ordered Si<sub>1.5</sub>Ge<sub>1.5</sub>N<sub>4</sub> (space group R-3m) / DFT-PBEsol / volume 9.1 A^3/atom